Simulation summary

At the DD-RSH-CAM level, Ca on Al's site in GaAlSb2 [P-4m2] (an ordered alloy) shows a distance from the Ca atom to its nearest neighbour, Sb (charge 0) of 2.92 Å, a displacement of the Ca atom from the lattice site (charge 0) of 2.23 Å, a distance from the Ca atom to its nearest neighbour, Sb (charge -1) of 2.94 Å and a displacement of the Ca atom from the lattice site (charge -1) of 2.26 Å.